DFT results

Compound, Space group, System, Functional, Highest zone-centre vibration of the computed cell [cm⁻¹]
AgF3, #167, in the CuF3 lattice, PET-OMAD-S (machine-learned potential), 568.8